{"formula": "TlCsClI", "sg": "#99", "case": "Se atom occupying a Cl lattice site, 25% Se doping", "xc": "PBE", "total spin moment per cell [μB]": 1, "highest spin moment of any atom [μB]": 0.199}
{"formula": "AlIn4As5", "sg": "#8", "case": "neutral As vacancy (site 3 of 5), 30-site supercell", "xc": "PBEsol+D3(BJ)", "remark": "doubtful", "total spin moment per cell [μB]": 0.000, "highest spin moment of any atom [μB]": 0.000}
{"formula": "SnMgO2", "sg": "#8", "case": "N atom occupying an O lattice site (site 5 of 6), sublattice concentration 1/16", "xc": "PBE+D3(BJ)", "total spin moment per cell [μB]": 1, "highest spin moment of any atom [μB]": 0.201}
{"formula": "NiAs-type magnesium telluride", "case": "Bi atom occupying a Te lattice site, sublattice concentration 1/24", "xc": "LDA", "remark": "doubtful", "total spin moment per cell [μB]": 0.006, "highest spin moment of any atom [μB]": 0.002}
{"formula": "GeSi5N8", "sg": "Pm", "case": "C substituting for N (site 8 of 8), 1 in 24", "xc": "PBEsol", "total spin moment per cell [μB]": 1, "highest spin moment of any atom [μB]": 0.358}
{"formula": "InGa2N3", "sg": "#164", "case": "Cd atom occupying an In lattice site, sublattice concentration 1/4", "xc": "PBE", "remark": "doubtful: the moment doesn't fit the electron count, so bands are partly filled on this k-mesh", "total spin moment per cell [μB]": 0.775, "highest spin moment of any atom [μB]": 0.059}
{"formula": "ZnMgO2", "sg": "#156", "case": "Cu atom occupying a Zn lattice site (site 2 of 2), sublattice concentration 1/8", "xc": "LDA+U", "total spin moment per cell [μB]": 1, "highest spin moment of any atom [μB]": 0.550}
{"formula": "beta-Y2Si2O7", "sg": "C2/m", "case": "Al substituting for Si, 16.7% Al", "xc": "PBEsol", "total spin moment per cell [μB]": 1, "highest spin moment of any atom [μB]": 0.229}
{"formula": "magnesium monoxide (MgO)", "case": "neutral Mg vacancy, 54-site supercell", "xc": "rVV10", "total spin moment per cell [μB]": 1.996, "highest spin moment of any atom [μB]": 0.170}
{"formula": "Zn5Mg2O7", "sg": "#160", "case": "Ag atom occupying a Mg lattice site (site 2 of 2), sublattice concentration 1/6", "xc": "PBEsol", "total spin moment per cell [μB]": 1, "highest spin moment of any atom [μB]": 0.269}
{"formula": "HfO2", "sg": "P42/nmc", "case": "N substituting for O, 1 in 16", "xc": "PBEsol", "total spin moment per cell [μB]": 0.999, "highest spin moment of any atom [μB]": 0.425}
{"formula": "Ta2O5", "sg": "Pmmn", "case": "N substituting for O (site 3 of 3), 10% N", "xc": "PBEsol", "remark": "doubtful: the moment doesn't fit the electron count, so bands are partly filled on this k-mesh", "total spin moment per cell [μB]": 0.714, "highest spin moment of any atom [μB]": 0.361}
{"formula": "Mo4S5Se3", "sg": "#156", "case": "Bi atom occupying a Mo lattice site (site 1 of 4), sublattice concentration 1/12", "xc": "LDA", "remark": "doubtful", "total spin moment per cell [μB]": 0.468, "highest spin moment of any atom [μB]": 0.148}
{"formula": "zinc monoxide (ZnO)", "case": "N atom occupying an O lattice site, sublattice concentration 1/18", "xc": "r²SCAN+D3(BJ)-ATM", "total spin moment per cell [μB]": 1, "highest spin moment of any atom [μB]": 0.342}
{"formula": "cadmium thiogallate (CdGa2S4)", "case": "P atom occupying a S lattice site, sublattice concentration 1/20", "xc": "PBEsol+D3", "total spin moment per cell [μB]": 1, "highest spin moment of any atom [μB]": 0.692}
{"formula": "α-trisilicon tetranitride", "case": "S atom occupying a N lattice site (site 4 of 4), sublattice concentration 1/16", "xc": "LAK", "total spin moment per cell [μB]": 1, "highest spin moment of any atom [μB]": 0.087}
{"formula": "sinoite (disilicon dinitride oxide)", "case": "As atom occupying an O lattice site, sublattice concentration 1/6", "xc": "LDA", "total spin moment per cell [μB]": 1, "highest spin moment of any atom [μB]": 0.675}
{"formula": "dinickel orthosilicate spinel", "case": "Ge atom occupying a Si lattice site, sublattice concentration 1/4", "xc": "LDA", "total spin moment per cell [μB]": 16, "highest spin moment of any atom [μB]": 1.529}
{"formula": "scandium orthoaluminate (ScAlO3)", "sg": "#161", "case": "Ge atom occupying an Al lattice site, sublattice concentration 1/8", "xc": "LDA", "total spin moment per cell [μB]": 1, "highest spin moment of any atom [μB]": 0.538}
{"formula": "Ti2NiMgO6", "sg": "#146", "case": "neutral Ti on the Ni site, 40-site supercell", "xc": "PBEsol", "total spin moment per cell [μB]": 4, "highest spin moment of any atom [μB]": 1.241}
{"formula": "sillimanite (Al2SiO5)", "sg": "Pnma", "case": "neutral Si vacancy, 32-atom cell", "xc": "r²SCAN", "total spin moment per cell [μB]": 4}
{"formula": "alpha-trigermanium tetranitride", "case": "neutral N vacancy (site 3 of 4), 28-site supercell", "xc": "PBEsol", "remark": "doubtful", "total spin moment per cell [μB]": 0.499, "highest spin moment of any atom [μB]": 0.035}
{"formula": "ZnHgCdS3", "sg": "#156", "case": "Sb atom occupying a S lattice site (next to 1 Cd and 3 Zn), 8.33% Sb doping", "xc": "PBEsol", "remark": "doubtful: the moment doesn't fit the electron count, so bands are partly filled on this k-mesh", "total spin moment per cell [μB]": 0.556, "highest spin moment of any atom [μB]": 0.111}
{"formula": "TiO2", "sg": "I41/amd", "case": "In substituting for Ti, under +2.4% of biaxial strain in the (001) plane, 1 in 8", "xc": "PBEsol", "total spin moment per cell [μB]": 1, "highest spin moment of any atom [μB]": 0.066}
{"formula": "hexagonal lanthanum(III) oxide", "case": "F atom occupying an O lattice site (6-fold site), doped at 1 in 18, biaxially strained by +1% in the (0001) plane", "xc": "PBE", "remark": "doubtful", "total spin moment per cell [μB]": 0.378, "highest spin moment of any atom [μB]": 0.021}
{"formula": "In2GaAlO6", "sg": "P-6m2", "case": "neutral In vacancy, 30-atom cell", "xc": "PBE", "total spin moment per cell [μB]": 2.998, "highest spin moment of any atom [μB]": 0.299}
{"formula": "Mo2W2SSe7", "sg": "#156", "case": "Nb atom occupying a W lattice site (site 2 of 2), sublattice concentration 1/6", "xc": "LDA", "remark": "doubtful", "total spin moment per cell [μB]": 0.266, "highest spin moment of any atom [μB]": 0.062}
{"formula": "TiBi2PbO6", "sg": "#146", "case": "neutral interstitial Li, 30-site supercell", "xc": "vdW-DF-C09", "total spin moment per cell [μB]": 0.997, "highest spin moment of any atom [μB]": 0.294}
{"formula": "Mg3ICl5", "sg": "#157", "case": "neutral interstitial Cu, 27-site supercell", "xc": "r²SCAN+rVV10", "total spin moment per cell [μB]": 1, "highest spin moment of any atom [μB]": 0.256}
{"formula": "MoW3S4Se4", "sg": "#187", "case": "P atom occupying a Se lattice site (site 1 of 2), 25% P doping", "xc": "PBE+D3(BJ)", "remark": "doubtful", "total spin moment per cell [μB]": 0.308, "highest spin moment of any atom [μB]": 0.097}
{"formula": "MoWS3Se", "sg": "#156", "case": "Nb atom occupying a W lattice site (site 1 of 2), 25% Nb doping", "xc": "PBE", "remark": "doubtful: the moment doesn't fit the electron count, so bands are partly filled on this k-mesh", "total spin moment per cell [μB]": 0.534, "highest spin moment of any atom [μB]": 0.473}
{"formula": "orthorhombic magnesium silicon nitride", "case": "neutral N vacancy (site 1 of 2), 32-site supercell", "xc": "r²SCAN+rVV10", "total spin moment per cell [μB]": 1, "highest spin moment of any atom [μB]": 0.154}